Simulation summary

DFT (r2SCAN) run on RbK₃Ag₂Bi₂ intermetallic [Pm] finished: r2SCAN-calculated gap in the absence of spin-orbit effects = 1.22 eV
DFT (r2SCAN) run on SrScBS₄ [P2₁/m] finished: r2SCAN-calculated gap in the absence of spin-orbit effects = 1.60 eV
DFT (r2SCAN) run on CsMgPO4·6H2O [P63mc] finished: r2SCAN-calculated gap in the absence of spin-orbit effects = 5.68 eV
DFT (r2SCAN) run on RbHg₂ScF₈ (rubidium mercury scandium fluoride) [P1̄] finished: r2SCAN-calculated gap in the absence of spin-orbit effects = 3.05 eV
DFT (r2SCAN) run on CsRbCN2 [Cm] finished: r2SCAN-calculated gap in the absence of spin-orbit effects = 3.28 eV
DFT (r2SCAN) run on YInSeS [R3m] finished: r2SCAN-calculated gap in the absence of spin-orbit effects = 1.12 eV
DFT (r2SCAN) run on C11H9F2NO3 [P21] finished: r2SCAN-calculated gap in the absence of spin-orbit effects = 4.75 eV
DFT (r2SCAN) run on K₂CaSn₂S₄ (potassium calcium tin sulfide) [C2/m] finished: r2SCAN-calculated gap in the absence of spin-orbit effects = 1.35 eV
DFT (r2SCAN) run on Ag₂HPO₄ (silver hydrogen phosphate) [P3₁12] finished: r2SCAN-calculated gap in the absence of spin-orbit effects = 1.75 eV
DFT (r2SCAN) run on PbThTe₃ (lead thorium telluride) [P2₁/m] finished: r2SCAN-calculated gap in the absence of spin-orbit effects = 0.91 eV
DFT (r2SCAN) run on Na₃PdGa₃O₈ (sodium palladium gallium oxide) [R3̄m] finished: r2SCAN-calculated gap in the absence of spin-orbit effects = 2.28 eV
DFT (r2SCAN) run on NaBiP4O12 [P21/c] finished: r2SCAN-calculated gap in the absence of spin-orbit effects = 5.35 eV